Computed values

Formula & System & Method & net Bader charge on Si in the ground state [e] & Δq_Bader(Si) relative to the pristine bulk [e] \\
\hline
4H-silicon carbide & H–Ti defect pair (H_i–Ti_Si), 4H polytype, charge -1, on the Si site with 4 C at 1.88 to 1.89 Å, atom: Si with 4 C at 1.86 to 1.92 Å, 1.9 Å from the defect & r2SCAN & 2.75 & 0.01 \\